DFT results

| Formula | Case | Functional | Remark | Result |
|---|---|---|---|---|
| Ni(Me-amd)2 adsorbed on Ni(111) | Me-amd: N,N'-dimethylacetamidinate | rev-vdW-DF2 | - | ZPE change on adsorption 0.05 eV; Bader charge on the adsorbate (net) -0.52 e; ΔΦ_ads at an area of 1.32 nm² per adsorbate -1.60 eV; highest harmonic vibrational frequency of the adsorbate 3036 cm^-1 |
| 2×1-reconstructed Si(001), otherwise H-terminated | reaction SnH3* → SnH* + H2(g) (elimination from an adsorbed fragment; the group's H leaves with one of its own H atoms) at the two atoms of one dimer (Ge-SnH3 and Ge-H), 2.36 nm² supercell | r2SCAN+rVV10 | the surface rearranged as it relaxed | transition-state interatomic distance of the H–H bond made in the reaction 1.28 Å; TS bond length of the shorter of the two Sn–H bonds that are cleaved 1.85 Å; TS bond length of the longer of the two Sn–H bonds that are cleaved 1.99 Å; lower bound on the imaginary vibrational wavenumber of the transition state 975 cm^-1 |
| oxygen vacancy in amorphous In–Ga–Zn–O (In:Ga:Zn = 2:1:1) | S8 (171-atom structural model) | r²SCAN | a learned potential made the glass; not checked against measurements | percolation barrier for migration, referenced to the deepest site, charge +2 1.61 eV |
| clean (111) surface of platinum | one impact of a neutral 4 eV Xe atom, polar angle of incidence 45°, impact parameters of 1.71 Å and 0.47 Å with respect to two first-layer Pt atoms, surface temperature 0 K, depth counted downward from the top host atom | r2SCAN molecular dynamics | one trajectory, not a mean | distance between the projectile and the closest atom at time 142.2 fs 2.33 Å; distance between the projectile and the closest atom at time 172.2 fs 2.60 Å; distance between the projectile and the closest atom at time 244.2 fs 2.89 Å; distance between the projectile and the closest atom at time 304.2 fs 3.49 Å; distance between the projectile and the closest atom at time 364.2 fs 4.23 Å; distance between the projectile and the closest atom at time 430.2 fs 4.73 Å |
| CsCl-type RuAl(110) / CsCl-type RhAl(110) junction | bottom-up layer order, up to 0.1% applied strain, close-packed rows parallel | PBEsol + Landauer transport | the same calculation in r2SCAN missed its lab check on sharp joins of pure metals; an idealized interface | resistance-area product 2.68 fΩ m²; average electron reflection probability R from the lower RuAl side 82.6 %; mean electron reflection probability for incidence from the upper RhAl 43.6 %; Landauer conductance per unit area 0.2357 ×10¹⁵ S/m² |
| fcc Ir bicrystal with an asymmetric 52.2° Σ75 boundary (3 -4 0)∥(2 -11 10) and interstitial C at the boundary | ML-potential energy ranking 1 of 160 (1 = lowest energy), solute loading 0.9 atoms per nm² | LAK + Landauer transport | the same calculation in r2SCAN missed its lab check on pure metals' clean boundaries | RA_doped − RA_clean 0.024 fΩ m²; resistance-area product 0.639 fΩ m²; mean electron reflectance with the (3 -4 0) grain as the incident side 56.4 %; mean electron reflectance with the (2 -11 10) grain as the incident side 55.6 %; Landauer conductance per unit area 0.8756 ×10¹⁵ S/m² |
| diffusion of the pair of substitutional S and a vacancy on Si sites along the (114)[1-10] symmetric tilt grain boundary in C11b WSi2 | - | r²SCAN | not checked against measurements | E_seg relative to the same defect in bulk WSi₂ (negative = bound) -2.73 eV |
| reaction Ru(dmbd)(CO)3(g) + 6 NH3(g) → Ru(s) + 6 HCN(g) + 3 CO(g) + 11 H2(g) | dmbd: 2,3-dimethylbutadiene | ωB97M(2) with measured sublimation enthalpies | the same calculation in ωB97M-V missed its lab check | enthalpy of reaction at 298 K 13.20 eV |
| adsorbate-free Al(111) | reacted GaMe3 (split into C2H6Ga (on Al) and CH3 (on Al)), adsorption density 0.91 nm⁻² | r2SCAN on r2SCAN+rVV10 geometries | other products may be lower | work function with the adsorbate present 4.15 eV |
| the gas-phase dissociative electron attachment e⁻ + FeI2(CO)3 → FeI2(CO)2⁻ + CO | - | r2SCAN-D4//ωB97X-D3(BJ) | not checked against measurements; a ground state's spin is unsure | thermodynamic energy threshold E_thr at 0 K -2.37 eV |
| bare a-InGaZnO₄ | etch step *Zn + *OH + HF(g) → *Zn-F + H2O(g) (HF turning OH into H2O, with its F going to Zn; once the site has reacted with 1 HF), 1.16 nm² supercell | ωB97M-V//r2SCAN+rVV10 | not checked against measurements; a barrierless path may exist; one patch of a glass that a learned potential made; the saddle may be that of another motion | E_a from an intermediate 0.23 eV; E_TS relative to the separated reactants 0.04 eV |
| water attack on cluster-modeled Ta₂O₅ (TaO(OH)₂-OTaO(OH)₂) with Ta-O bond rupture in aqueous solution | microsolvated by 3 additional waters, hydrolysis in pure water | ωB97M-V/SMD//B3LYP-D4 | this method missed its lab check; the metal has fewer neighbors than in many solids, so may react far more easily than its film; the metal may hold too few waters; ωB97M-V's barriers on metals are below measured ones; forms with a further bridge, which can be much lower, were left out | ΔG‡ component at 25 °C from the electronic energy in vacuum 85.2 kJ mol⁻¹; contribution of implicit solvation to the free energy of activation at 25 °C -20.2 kJ mol⁻¹; ZPE contribution to ΔG‡ at 25 °C -1.4 kJ mol⁻¹; ΔH_therm contribution to ΔG‡(25 °C) -0.5 kJ mol⁻¹; contribution of the entropy of activation to ΔG‡ at 25 °C (−TΔS‡) -0.6 kJ mol⁻¹ |